DFT results

* Cu<sub>3</sub>Au<sub>13</sub> (space group Amm2, no. 38): DFT-r2SCAN maximum ρλ over the transport axes 11.1 ×10⁻¹⁶ Ω m²